r²SCAN+rVV10 predicts that Ir_4/NiAl(110) (clean surface) (unreacted with the surface) (remark: this method missed its lab check; a larger cell may hold a lower, longer shape; rests on an intact structure that is metastable against reacting with the surface) has an energy of the heaped or upright form less the flat-lying form of 1.28 eV.
transition-state theory on rev-vdW-DF2//r²SCAN+rVV10 gives the reaction CH3(g) + H* → CH4(g) (abstraction by a radical) at a surface C atom at a step's edge on H-covered 4H-SiC(0001) with bilayer steps (2.62 nm² cell) (remark: r2SCAN+rVV10 missed its lab check on barriers) a log10 of the rate of crossing the barrier in s⁻¹ (from the gas at 1 Torr, per free site, 1100 °C) of 3.1, a log10 of the rate of crossing the barrier in s⁻¹ (from the gas at 1 Torr, per free site, 1350 °C) of 3.3 and a log10 of the rate of crossing the barrier in s⁻¹ (from the gas at 1 Torr, per free site, 1600 °C) of 3.5.